Calculated properties

α-tin monoxide, N-for-O substitution complexed with a F-for-O substitution, C2 geometry, q = 0 / RPBE at r2SCAN's lattice / average N–Sn bond length (4 bonds of the defect N, 72-site supercell, single k-point) 2.201 angstrom / average F–Sn bond length (2 bonds of the defect F, 72-site supercell, single k-point) 2.331 angstrom